{"formula": "fcc Cu Σ27(115)[11̄0] symmetric tilt grain boundary with a solute Ni atom", "case": "substituting for Cu 2.6 Å from the boundary plane, one solute atom per 1.00 nm²", "xc": "r2SCAN meta-GGA", "remark": "this method missed its lab check", "segregation energy from a substitutional site in bulk Cu (negative if bound) [eV]": 0.03}